{"formula": "tetragonal Ga2SbSe4", "sg": "#126", "case": "temperature: 900, bands: hse06, carriers: holes, doping: 19", "xc": "AMSET without the carriers' screening of phonons (r²SCAN's bands fitted to HSE06's, with spin-orbit coupling)", "μp at 900 K from AMSET [cm² V⁻¹ s⁻¹]": 1, "AMSET hole mobility along the second-best axis at 900 K [cm² V⁻¹ s⁻¹]": 1, "fraction of hole scattering due to polar phonons in the pure crystal at 900 K [%]": 97, "Fröhlich scattering rate for holes in the pristine material at 900 K [per ps]": 576.1, "hole drift mobility μ computed using AMSET at a carrier density of 10¹⁹ cm⁻³ and 900 K [cm² V⁻¹ s⁻¹]": 1, "hole conductivity σp from AMSET (10¹⁹ holes/cm³, 900 K) [S/cm]": 1}